DFT results

DFT (PBEsol) predicts that the band of the Si-O stretch of OH bonded to Si (mixed with the motion of the slab's own bonds; the lower in wavenumber of 2 such; one mode per cell) at the reacting site before the step O-H* + Si(nPr)Cl3 → O-Si(nPr)Cl2* + HCl on amorphous SiO2 with 4.1 OH per nm² (1.5 nm² cell) (remark: not checked against measurements; one small patch, and a learned potential made the glass; less sure, as it couples to atoms that were held; rough, from few k-points) has an infrared intensity per cell, sum of the two in-plane polarizations of 77 km/mol.
B2GP-PLYP-D3(BJ)//ωB97X-D3(BJ) gives the PO<sub>2</sub> + Cl channel of gas-phase PO<sub>2</sub>Cl dissociation (remark: not checked against measurements) a bond dissociation energy at 0 K of 3.36 eV.
r2SCAN with half a core hole gives a random O atom in amorphous multicomponent oxide with In, Ga and Zn cations in a mole ratio of 1:3:6 (defect-free) (remark: such values missed their lab check; a learned potential made the glass) a dispersion (1 s.d.) of oxygen K-edge X-ray absorption centroids across 32 sites of 0.20 eV, a normalized first moment of the O K-edge XAS (528 to 548 eV, 1 eV broadening, aligned to the measured ZnO peak), averaged across the 4 sites with bonds to 2 Ga and 1 Zn of 539.06 eV, a normalized first moment of the O K-edge XAS (528 to 548 eV, 1 eV broadening, aligned to the measured ZnO peak), averaged across the 3 sites with bonds to 1 Ga and 2 Zn of 539.08 eV, a normalized first moment of the O K-edge XAS (528 to 548 eV, 1 eV broadening, aligned to the measured ZnO peak), averaged across the 5 sites with bonds to 1 Ga and 3 Zn of 539.02 eV, an O K-edge XAS centroid (528–548 eV, 1 eV broadening, calibrated to the measured ZnO peak, averaged over the 6 O sites bonded to 1 In, 1 Ga and 2 Zn) of 538.85 eV and a normalized first moment of the O K-edge XAS (528 to 548 eV, 1 eV broadening, aligned to the measured ZnO peak), averaged across the 3 sites with bonds to 1 In and 3 Zn of 539.03 eV.
rev-vdW-DF2 predicts that Ta(NH2)Cl adsorbed on N-terminated ε-TaN(10-11) has a net atoms-in-molecules (AIM) charge of the adsorbate of 0.48 e, a ΔWF on adsorption, 1.12 nm² per adsorbate of 0.13 eV and an upper end of the adsorbate's harmonic vibrational spectrum of 3412 1/cm.
hybrid DFT (HSE06) predicts that N substituting for O in ferroelectric orthorhombic HfO<sub>2</sub> (charge 0, spin 1/2, on the O site with 3 Hf at a mean 2.10 Å, about C1 symmetry, nucleus: N with 3 Hf at 2.10 to 2.18 Å, part of the defect and with the most spin) (remark: the electron may be partly the host's own) has a p-orbital spin population in the atom's PAW sphere of 0.521 electrons.
r2SCAN+rVV10 gives polar o-Hf<sub>0.5</sub>Zr<sub>0.5</sub>O<sub>2</sub> co-doped on the cation sublattice with Sc (3.12%) and P (3.12%) (stress-free, one quasi-random Hf15Zr15ScPO64 cell) a V per cation of 33.57 Å3 and a mean anion polar displacement (fluorite reference) of 0.257 Å.
HSE06 on r2SCAN geometries predicts that an O atom (bonded to 1 In and 2 Ga; 3.15 Å from the defect) at an O vacancy holding two H (charge +2; as one H on metal and a hydroxyl; the missing O was bonded to 1 In, 1 Ga and 1 Zn; nearest metals Ga at 1.8 Å, In at 2.1 Å, Zn at 2.6 Å, Ga at 3.1 Å and Zn at 3.8 Å) in reduced-density amorphous InGaZnO<sub>4</sub> (ρ = 4.75 g cm⁻³) (remark: such values missed their lab check; a learned potential made the glass) has a ¹⁷O quadrupole coupling constant (C_Q) of 3.83 MHz.
DFT (r2SCAN) gives an O atom (bonded to 3 In and 1 Ga; 2.59 Å from the defect) at an O vacancy holding one H (charge -1; as H on metal; the missing O was bonded to 3 In and 1 Ga; nearest metals Ga at 1.4 Å, In at 2.0 Å, In at 2.5 Å, In at 3.6 Å and Ga at 3.9 Å) in amorphous In-Ga-Zn oxide (In:Ga:Zn = 3:1:1) (remark: not checked against measurements; a learned potential made the glass; metals trap two of the electrons, and in HSE06 such forms are almost never as stable as charge +1; without the cell's charged background, about 0.2 eV higher per unit of positive charge; with the core hole its sign may differ) an initial-state O 1s core-level shift (CLS) from the mean O binding energy in the defect-free film of 0.78 eV and an initial-state ΔBE(O 1s) vs. the same atom without the defect of -0.01 eV.
RPBE on rescaled PBEsol geometries predicts that the (5 4 -3) facet of MoSi<sub>2</sub> (C11b structure, unreconstructed, vicinal to (110)) (remark: not checked against measurements) has a surface formation energy of 2.1 J m-2.
RPBE-D3//r2SCAN+rVV10 gives NbCl5 adsorbed on fluorinated α-Al2O3(0001), with 15.3 bridging F per nm² (coverage 0.73 per nm², intact) (remark: not checked against measurements) an adsorption energy, defined as E(adsorbate/surface) − E(surface) − E(free adsorbate) of -0.39 eV.
DFT (r2SCAN) predicts that the tetragonal P42/nmc phase of ZrO<sub>2</sub> in which yttrium replaces 12.5% of the cations, filling consecutive cation planes normal to the polar phase's b axis one at a time, and 3.12% of the oxygen atoms are removed for charge balance (stress-free, Zr28Y4O62 cell) (remark: the same calculation in r2SCAN+rVV10 missed its lab check; the tetragonal cell is distorted, and is tetragonal only on average) has a one third of the trace of the static dielectric tensor at fixed strain of 34.8, a smallest principal component of the clamped static dielectric tensor of 27.8, an intermediate principal static κ at fixed strain of 38.2 and a largest principal static relative permittivity ε^S of 38.4.
rev-vdW-DF2 predicts that Pt(PF<sub>3</sub>)<sub>4</sub>* decomposition to Pt(PF<sub>3</sub>)<sub>3</sub>* + PF<sub>3</sub>* on an Si-terminated PtSi(011) slab with axes labelled so that b < a < c (remark: this method missed its lab check; DFT didn't follow the whole path) has an E<sub>a</sub> from the adsorbed reactant of 0.45 eV and an E<sub>a</sub>,app (from the gas-phase reactant) of -0.07 eV.
hybrid DFT (HSE06) predicts that regular homopolar Ge-Ge bond near the GeO<sub>2</sub>/Ge(001) interface (1.1 Å into the Ge from interface 1, total charge +1, reaction: Ge-H-Ge → Ge-Ge + H on a nearby anion) (remark: one path at one site in one model; more than one step, with one saddle converged; the products have a lower arrangement; not checked against measurements) has an energy of the transition state relative to the final state of 1.47 eV.
hybrid DFT (HSE06) predicts that O-deficient site (V_O) with 2 F added, close to the monoclinic HfO<sub>2</sub>(001)/a-SiO<sub>2</sub> interface (0.2 Å into the monoclinic HfO2 from interface 1) (remark: one site in one model; this method missed its lab check) has an isotropic 29Si hyperfine parameter at the most spin-polarized atom in charge state -1 of -1285.8 MHz.
RPBE//rev-vdW-DF2 predicts that PH<sub>3</sub> on the silicon-terminated IrSi(011) surface, Miller index referred to axes b < a < c (remark: the same calculation in rev-vdW-DF2 missed its lab check on binding energies) has a harmonic Gibbs free energy of adsorption at 10 Pa and 200 °C of 0.60 eV, a harmonic Gibbs free energy of adsorption at 10 Pa and 300 °C of 0.85 eV and a harmonic Gibbs free energy of adsorption at 10 Pa and 400 °C of 1.09 eV.
harmonic transition-state theory on RPBE//rev-vdW-DF2 gives the reaction CO2* → CO* + O* on Al-terminated γ-TiAl(110) a log10(k<sub>f</sub>/s⁻¹) at 200 °C of 12.7, a log10(k<sub>f</sub>/s⁻¹) at 300 °C of 12.8, a log10(k<sub>f</sub>/s⁻¹) at 400 °C of 12.9, a log10 k<sub>b</sub> (s⁻¹ per site, unit coverages) at 300 °C of -0.6 and a log₁₀ of the surface reaction probability per collision from the gas phase at 300 °C of -1.9.
LAK gives OsTiSi (space group Ima2) (r2SCAN structure, axes c < a < b) a Sharvin conductance per unit area through the (001) plane of 0.135 ×10¹⁵ S/m², a Sharvin conductance per unit area through the (100) plane of 0.260 ×10¹⁵ S/m², a Sharvin conductance per unit area through the (010) plane of 0.122 ×10¹⁵ S/m², a Sharvin conductance per unit area through the (110) plane of 0.244 ×10¹⁵ S/m², a Sharvin conductance per unit area through the (101) plane of 0.210 ×10¹⁵ S/m² and a Sharvin conductance per unit area through the (011) plane of 0.141 ×10¹⁵ S/m².
DFT (PBEsol) predicts that a substitutional Hf atom in hcp Ti (remark: this method missed its lab check) has a lowest eigenvalue of the elastic dipole tensor (positive for lattice expansion) of 3.6 eV, an intermediate eigenvalue of the elastic dipole tensor (positive for lattice expansion) of 3.8 eV and a largest principal value of the elastic dipole tensor (positive for lattice expansion) of 3.8 eV.
HSE06-D3(BJ)//r2SCAN+rVV10 gives the reaction NH3(g) → NH2* + H* (dissociative adsorption) at neighbouring atoms of two dimers in one row (bare Ge and bare Ge) on clean Si(001) 2×1 (2.36 nm² cell) (remark: r2SCAN+rVV10 missed its lab check on barriers; a state with two lone dangling bonds may have a lower, spin-polarized form) a saddle-point energy relative to the separated reactants of 0.11 eV and a ΔE‡_rev of 0.96 eV.
r2SCAN+rVV10 gives the reaction Si-O + H2O → Si-OH + H-O of one molecule with one Si-O bond in amorphous Si<sub>28</sub>B<sub>6</sub>P<sub>4</sub>O<sub>75</sub> (BPSG, 3 B : 2 P : 14 Si) (at one 1.64 Å bond picked as typical, with the attacked Si bonded to 4 O, and the leaving O to 2 Si at an angle of 128° to the bond, with the molecule beside it, before it reacts) (remark: the glass is a bond-switching model) a separation between the Si under attack and the departing O of 1.65 Å, a Si(attacked)–O(molecule) distance of 3.86 Å, a distance between the O of the molecule and the transferred H of 0.97 Å and an O(leaving)–H(transferred) distance of 2.18 Å.
r2SCAN on r2SCAN+rVV10 geometries predicts that a surface Ni atom (bonded to 5 Si, and to Al of the adsorbate; 0.1 Å below the adsorbate-free surface's top heavy atom) beside intact adsorbed AlEt3 on pristine (010) facet of Pnma NiSi (smallest lattice constant b) (coverage 0.89 per nm²) (remark: the thin slab distorts; the surface is metastable, as it has a lower form; at best metastable, as a reacted form is lower) has a ground-state Bader charge of Ni of -0.54 e and a final-state Bader charge of Ni, including the core-hole charge of -0.12 e.
PBEsol ΔSCF on HSE06 geometries predicts that an O atom (bonded to 2 Si at 1.61 to 1.62 Å with an angle of 158°; 3.3 Å from the defect's centre; 0.7 Å into the amorphous SiO2 from the interface) at an N dangling bond (backed by two Si) with O in place of the N (charge 0; 1.9 Å into the amorphous SiO2 from the interface) in a stack of SiO<sub>2</sub>/Si(001) structure after nitridation (remark: atoms' shifts narrowly missed their lab check; one small model of the interface) has a core-level shift (CLS) of O 1s from its mean binding energy inside the pristine (defect-free) amorphous SiO<sub>2</sub> of -0.80 eV, an initial-state component of the O 1s binding-energy shift, referenced to the average peak position inside the pristine a-SiO<sub>2</sub> of -0.04 eV and a ΔBE(O 1s), final-state component, w.r.t. avg. BE inside defect-free a-SiO<sub>2</sub> of -0.76 eV.
DFT-LDA gives Ca-substituted perovskite SrTiO<sub>3</sub> (7 Ca on Sr sites per 8 formula units) (one quasi-random cell, stress-free) (remark: not checked against measurements) a ΔE vs. 0.125 SrTiO<sub>3</sub> (perovskite) + 0.875 CaTiO<sub>3</sub> (perovskite) of 33.1 meV per formula unit.
r2SCAN+rVV10 predicts that an adatom of Cu on free-standing monolayer 2H-WSe2 (remark: not checked against measurements) has a binding energy of the free neutral atom to the sheet (positive if bound) of 1.33 eV.
transition-state theory on ωB97M-V//r2SCAN+rVV10 predicts that the reaction Be (adatom) + Ga (top layer) → Be (top layer) + Ga (adatom) (an adatom's exchange into the top layer) on clean (11-20) surface of GaN (1.14 nm² cell) (remark: not checked against measurements) has a log10[k(700 °C)/s⁻¹] of 9.1, a log10[k(900 °C)/s⁻¹] of 9.8 and a log10[k(1100 °C)/s⁻¹] of 10.3.
rev-vdW-DF2 gives NH-covered Ru/Si-terminated RuSi(110) in the CsCl structure (0.97 nm² cell) (remark: the surface itself rearranges; lies above a mixture of thinner and denser layers in rev-vdW-DF2) a work function of the adsorbate-covered surface at 9.3 per nm² of 2.66 eV, a Δq<sub>Bader</sub> per adsorbate (mean, negative for electron gain) at 9.3 nm⁻² of -1.25 e, a work function of the adsorbate-covered surface at 13.4 per nm² of 2.69 eV and a Δq<sub>Bader</sub> per adsorbate (mean, negative for electron gain) at 13.4 nm⁻² of -1.27 e.
one-shot HSE06 on r2SCAN+rVV10 orbitals and geometries gives a polar o-phase (Pca21) ZrO<sub>2</sub> (011) film with 7 layers of metal ions and vacuum on both sides (polar axis c, bare) (remark: not checked against measurements) a parent-crystal ΔE vs. bulk monoclinic (P21/c) of 62.4 meV per cation.
r2SCAN ΔSCF on r2SCAN+rVV10 geometries gives a C atom (in C8H10O2Ru; bonded to 3 C and Ru; one of 2 alike) of the adsorbed product of the step Ru(dmbd)(CO)3 → Ru(dmbd)(CO)2* + CO* (dmbd = 2,3-dimethylbutadiene) on clean Mo(110) (coverage 0.89 per nm²) (remark: not checked against measurements; the product may have lower forms; a charge-transfer final state, so the main line may lie higher) a core-level C 1s binding-energy shift (relative to C bonded to 3 C and Ru in gaseous Ru(dmbd)(CO)3, after adding the adsorbate-free surface's work function) of -1.73 eV and a final-state (screening) part of the C 1s shift (relative to C bonded to 3 C and Ru in gaseous Ru(dmbd)(CO)3, after adding the adsorbate-free surface's work function) of -2.04 eV.
DLPNO-CCSD(T)/CBS//B3LYP-D4 plus ωB97M-V/SMD solvation with no outer waters and a literature proton hydration energy gives [Ta(O<sub>2</sub>)<sub>2</sub>(OH)<sub>2</sub>(H<sub>2</sub>O)]⁻ = [Ta(O<sub>2</sub>)<sub>2</sub>(OH)<sub>3</sub>]²⁻ + H⁺ (aqueous) (ligand, in any protonation state: peroxide) (remark: the same calculation in ωB97M-V/SMD missed its lab check; the method's mean absolute error on like measurements is 4.4 log units) an acid dissociation constant (pKa) at 25 °C of 10.5.
transition-state theory on r2SCAN+rVV10 predicts that the reaction Si-H* + BCl3 → Si-BCl2* + HCl (ligand exchange on a hydrogen-ended surface) on Si(100)-(2×1):H, one H per surface dimer atom (1.18 nm² cell) (remark: not checked against measurements) has a common logarithm of the barrier-crossing frequency per free site, in s⁻¹, from the gas at 1 Torr and 100 °C of -14.3, a common logarithm of the barrier-crossing frequency per free site, in s⁻¹, from the gas at 1 Torr and 200 °C of -10.9, a common logarithm of the barrier-crossing frequency per free site, in s⁻¹, from the gas at 1 Torr and 300 °C of -8.6, a common logarithm of the barrier-crossing frequency per free site, in s⁻¹, from the gas at 1 Torr and 400 °C of -7.0, a log10[k(100 °C)/s⁻¹], starting from the adsorbed state of -6.6 and a log10[k(200 °C)/s⁻¹], starting from the adsorbed state of -2.6.
r2SCAN+rVV10//rev-vdW-DF2 predicts that the H adatom on Co/Si-terminated CoSi(100) at an initial Si adatom coverage of 12.8 nm⁻² (1.17 nm² cell) (remark: the same calculation in rev-vdW-DF2 missed its lab check on clean surfaces; the surface itself rearranges; the slab's lower magnetic state isn't used) has an energy of formation from H<sub>2</sub>(g) of -0.21 eV and a ΔE<sub>ads</sub> relative to the clean surface (positive = weaker adsorption) of 0.08 eV.
CCSD(T)//ωB97X-D3(BJ) gives gas-phase negative ion formation via e⁻ + TaF<sub>4</sub>Cl → TaF<sub>3</sub>Cl + F⁻ (remark: not checked against measurements) a thermodynamic threshold energy at 0 K of 2.56 eV.